Calculated properties

## CuNCO in P21/m
r²SCAN+D3(BJ) results
remark: without LO-TO splitting
highest optical phonon frequency at Γ: 2291 cm⁻¹

## Ba6SeSTe4 in C2/m
PET-MAD-S 1.6 (machine-learned potential) results
volume: 40.4 Å^3/atom

## Hf3TiO8 in C2/m, -0.8% biaxial strain in the (001) plane
r²SCAN+D3(BJ) results
remark: without LO-TO splitting
highest optical phonon frequency at Γ: 818 cm⁻¹

## Sc4HfZrN4 in C2/m
PET-OMat-S (machine-learned potential) results
bulk modulus: 145 GPa

## Mo3Ni in Cmmm
r2SCAN meta-GGA results
unit-cell parameter a: 3.228 Å
b lattice parameter: 4.223 Å
unit-cell parameter c: 8.421 Å
theoretical density: 10.03 g cm⁻³
average nearest-neighbor distance: 2.567 Å

## ordered Mg0.75Zn0.25O in Pm-3m, biaxial ε_∥ = +2%, (001) plane
revTPSS results
strain energy: 5.924 meV/atom
mean in-plane stress σ_∥ (positive = tensile): 5.635 GPa

## NaLiH6PtO6 in P3
rVV10 results
Hill shear modulus: 23.01 GPa
VRH Young's modulus: 58.57 GPa
maximum phonon frequency at Γ (simulation cell): 3405 cm⁻¹
mixing energy relative to Li2H6PtO6 and Na2H6PtO6 in the P-3 structure: 10.60 meV/atom
Voigt-Reuss-Hill Poisson ratio ν_VRH: 0.273

## MgCd3S2Se2 in R3m, -2% biaxial strain in the (0001) plane
DSH results
calculated minimum vertical band gap: 1.559 eV

## ordered Cs1.5Rb0.5AuBi in Pm
r2SCAN meta-GGA results
remark: without LO-TO splitting
highest optical phonon frequency at Γ: 146 cm⁻¹

## Al5P4As in R3m
DFT (PBEsol) results
enthalpy of formation: -0.55 eV atom⁻¹

## Sr2OPo in P4/nmm, applied [001]–[110] shear of +4.5%
AM05 results
orientationally averaged electronic relative permittivity ε_r,∞: 6.103
orientationally averaged refractive index in the long-wavelength limit: 2.470

## Zn2PdNiAs2 in P-4m2
BEEF-vdW results
remark: without LO-TO splitting
highest optical phonon frequency at Γ: 218 cm⁻¹